Computed values

DFT (r2SCAN) gives Ti8PdCu3 (space group P4/mmm) a density of states at the Fermi energy of 0.42 per eV per atom.
DFT (r2SCAN) gives Ta3Fe8Ga (space group P3m1, No. 156) a density of states at the Fermi energy of 0.56 per eV per atom.
DFT (r2SCAN) predicts that NaSn5 (space group P-421m, No. 113) has a density of states at the Fermi energy of 0.16 per eV per atom.
DFT (r2SCAN) gives LuCo6Ge6 (space group P6/mmm) a density of states at the Fermi energy of 0.24 per eV per atom.
DFT (r2SCAN) gives CrB2 (chromium diboride) (space group P63/mmc, No. 194) a density of states at the Fermi energy of 0.29 per eV per atom.
DFT (r2SCAN) gives Sr2Ca3Zn4 (space group P21/c) a density of states at the Fermi energy of 0.94 per eV per atom.
DFT (r2SCAN) predicts that SrPt2AlSn (space group P4/nmm, No. 129) has a density of states at the Fermi energy of 0.57 per eV per atom.
DFT (r2SCAN) predicts that Zr2Nb (space group P4/nmm, No. 129) has a density of states at the Fermi energy of 1.40 per eV per atom.
DFT (r2SCAN) gives Mn2PdPt3 (space group Pmc21, No. 26) a density of states at the Fermi energy of 0.43 per eV per atom.
DFT (r2SCAN) gives YAg2 (space group I4/mmm, No. 139) a density of states at the Fermi energy of 0.38 per eV per atom.
r2SCAN+rVV10 gives Ba4PdPtCl2 (space group P2/m, No. 10) a density of states at the Fermi energy of 0.62 per eV per atom.
r2SCAN+rVV10 gives CoAuTe4 (space group P2/m, No. 10) a density of states at the Fermi energy of 0.25 per eV per atom.
DFT (r2SCAN) gives ScFe6In6 (space group Immm, No. 71) a density of states at the Fermi energy of 0.59 per eV per atom.
DFT (r2SCAN) predicts that HfTa5Mo6 (space group Immm, No. 71) has a density of states at the Fermi energy of 0.84 per eV per atom.
DFT (r2SCAN) gives TaCuAu4 (space group P4/mmm, No. 123) a density of states at the Fermi energy of 0.45 per eV per atom.
DFT (r2SCAN) predicts that RhPd3B2 (space group C2/m, No. 12) has a density of states at the Fermi energy of 0.28 per eV per atom.
DFT (r2SCAN) predicts that NaYNiH6 (space group F-43m, No. 216) has a density of states at the Fermi energy of 0.046 per eV per atom.
DFT (r2SCAN) predicts that Sn2PSe (space group R-3m, No. 166) has a density of states at the Fermi energy of 0.45 per eV per atom.
DFT (r2SCAN) gives CaYAgSn (space group F-43m) a density of states at the Fermi energy of 0.39 per eV per atom.
DFT (r2SCAN) gives Sc8P3NSe4 (space group R-3m, No. 166) a density of states at the Fermi energy of 0.39 per eV per atom.
DFT (r2SCAN) predicts that Ti3VC4 (space group I4/mmm, No. 139) has a density of states at the Fermi energy of 0.29 per eV per atom.
DFT (r2SCAN) predicts that CsCl-type LaZn (space group Pm-3m) has a density of states at the Fermi energy of 0.98 per eV per atom.
DFT (r2SCAN) gives ScZrP (space group P-62m, No. 189) a density of states at the Fermi energy of 0.55 per eV per atom.
DFT (r2SCAN) predicts that MgTiPd6 (space group P4/mmm, No. 123) has a density of states at the Fermi energy of 0.77 per eV per atom.
DFT (r2SCAN) predicts that Mn3Si (trimanganese silicide) (space group I4/mmm, No. 139) has a density of states at the Fermi energy of 0.40 per eV per atom.
DFT (r2SCAN) predicts that Ca2AuP (space group Amm2) has a density of states at the Fermi energy of 0.13 per eV per atom.
DFT (r2SCAN) gives TbIrGe (space group Pnma) a density of states at the Fermi energy of 0.34 per eV per atom.
DFT (r2SCAN) gives LaGaAl (space group C2/m, No. 12) a density of states at the Fermi energy of 0.44 per eV per atom.
r2SCAN+rVV10 predicts that LaYCu2Bi4 (space group P4mm) has a density of states at the Fermi energy of 0.28 per eV per atom.
DFT (r2SCAN) predicts that ScRhPtIn (space group I-4m2, No. 119) has a density of states at the Fermi energy of 0.26 per eV per atom.
DFT (r2SCAN) gives MgRh2Sb (space group I4/mmm, No. 139) a density of states at the Fermi energy of 0.34 per eV per atom.
r2SCAN+rVV10 predicts that Sb16Se3 (space group R-3m, No. 166) has a density of states at the Fermi energy of 0.10 per eV per atom.